{"formula": "amorphous InGaZnO_x (In/Ga/Zn molar ratio 3/1/2)", "case": "Zn atom (bonded to 4 O; 3.94 Å from the defect) at an O vacancy holding two H (charge 0; as two H on metals; the missing O was bonded to 2 In, 1 Ga and 1 Zn; nearest metals In at 2.0 Å, In at 2.2 Å, Ga at 2.3 Å, Zn at 2.8 Å and Ga at 3.3 Å)", "xc": "DFT (r2SCAN)", "remark": "such values missed their lab check; a learned potential made the glass; includes a lasting rearrangement of the glass", "C_Q(⁶⁷Zn) [MHz]": 14.2, "η (EFG)": 0.83}
{"formula": "bare Cu(111)", "case": "N atom (bonded to 2 C and Sn; one of 2 alike) of intact adsorbed Sn(NMe2)4, coverage 0.67 per nm²", "xc": "r2SCAN ΔSCF on r2SCAN+rVV10 geometries", "remark": "its lab check passed, but had no case like this; partly dissociated, with a bond stretched by over 18%; at best metastable, as a reacted form is lower", "binding energy of the N 1s photoemission line (zero at the Fermi level, calibrated using one measured line) [eV]": 397.20}